Simulation summary

compound	space group	case	theory	remark	result
YNi$_5$Al	Pnma, no. 62	-	r²SCAN	-	energy of formation -0.40 eV/atom
C18H12Br2S4	P21/c	-	r2SCAN+rVV10	-	nearest neighbours (C–H) 1.08 Å; nearest neighbours (C–C) 1.36 Å; nearest neighbours (C–S) 1.71 Å; nearest neighbours (C–Br) 1.87 Å
Ca$_2$La$_2$Mg$_3$	Cmmm, no. 65	-	r²SCAN	-	mean Bader charge (Ca) 0.82 e; mean Bader charge (La) 0.63 e; mean Bader charge (Mg) -0.97 e
BaBi	C2/m, no. 12	-	r2SCAN+rVV10	-	interband ε2 (0.5 eV) 2.2; interband ε2 (0.75 eV) 4.3; interband ε2 (1 eV) 5.7; interband ε2 (1.25 eV) 5.2; interband ε2 (1.5 eV) 7.0; interband ε2 (2 eV) 9.8
monazite-type CaSeO$_4$	-	-	HSE	-	calculated band gap 5.85 eV
Rb$_2$KDyF$_6$	P2$_1$/c, no. 14	-	r²SCAN	4f levels left out	energy above hull 0.0 meV/atom; density 4.09 g/cm³
Sc$_2$Ir$_5$Sn	Pbam, no. 55	iridium-193 Mössbauer spectra	r²SCAN	-	mean isomer shift against Ir metal 0.19 mm/s
Ti$_4$Mn$_3$Cu	Pmmm, no. 47	-	r²SCAN	-	field gradient Vzz (Cu) -0.95 ×10²¹ V/m²; field gradient's asymmetry (Cu) 0.17; quadrupole coupling size (Cu) 5.06 MHz; highest NQR line (Cu) 2.54 MHz
K2MnSe2S	P-1	-	r2SCAN+rVV10	-	net moment 0.00 μB/atom
URb<sub>2</sub>Br<sub>5</sub>	No. 62	-	r2SCAN+U	-	band centre from the valence band top (filled shells, Br 4p) -3.13 eV
Sr$_5$Zn$_4$Al	P4/mmm, no. 123	-	r²SCAN	-	field gradient Vzz (Al) -1.08 ×10²¹ V/m²; field gradient's asymmetry (Al) 0.00; quadrupole coupling size (Al) 3.83 MHz; highest NQR line (Al) 1.15 MHz
BaYMn2O5	P4/nmm	-	HSE	-	hole density of states mass 2.5 m_e; effective density of valence states at 300 K 1e+20 per cm³
BaAg$_4$Si$_2$	Cmmm, no. 65	-	r²SCAN	-	volume 20.5 Å³/atom
CoPS	Pbca, no. 61	-	r²SCAN	-	elastic constant (C44) 102 GPa; elastic constant (C55) 116 GPa; elastic constant (C66) 118 GPa
Rb$_2$YPuS$_4$	P2/m, no. 10	-	r2SCAN+rVV10 shifted to the HSE06 gap	-	refractive index at long wavelengths 2.16; electronic permittivity 4.66; refractive index at 589 nm 2.31; birefringence at long wavelengths 0.167; birefringence at 589 nm 0.276; onset of direct absorption at 1 per μm 2.32 eV
BaPd4Si4	I4/m	-	r²SCAN	-	states at the Fermi level per eV per atom of its element (Ba 5d) 0.56; states at the Fermi level per eV per atom of its element (Pd 4d) 0.052; states at the Fermi level per eV per atom of its element (Si 3p) 0.12